First-principles data

HISS gives ZnGa2O4 in Cmcm a V/N of 9.3 Å³ per atom.
TASK predicts that Cu3AsTe2Se2 in C2 (+3% uniaxial strain along [001], other dimensions held) has an electronic DOS in a window of about ±0.2 eV centered on the Fermi energy of 0.288 states/eV per atom.
DFT-PBEsol gives Fr₂ZnH₄ in No. 139 a Debye temperature ΘD from the average sound velocity of 174.4 K.
DFT-PBEsol predicts that BaCuSn₂ in No. 166 has a C13 of 34.97 GPa, a C33 of 65.96 GPa, a C44 of 38.62 GPa, a free-carrier plasma energy averaged over all directions of 4.018 eV, a ħω_p,ab of 4.308 eV and a Drude ħω_p (c-axis component) of 3.363 eV.
DFT-r2SCAN predicts that Sc₂ZnSi₂ in No. 127 has a crystallographic density Dx of 4.088 g/cm^3, a mean nearest-neighbor separation of 2.538 Å, a cell length a of 6.525 Å, a c of 4.034 Å and a ⟨d⟩ from the Zn site to its 4 NNs of 2.575 Å.
optPBE-vdW predicts that Au₂GaAlSe₄ in No. 121 has a lowest zone-center optical phonon frequency (negative if imaginary) of -39.41 cm-1.
DFT-PBEsol predicts that CdZn₄Se₅ in No. 160 (-0.75% (0001) biaxial strain) has a V/N of 23.2 Å³ per atom.
DFT (LDA) gives Hg₂Zn₃S₅ in No. 160 an electron band mass of 0.08 m_e.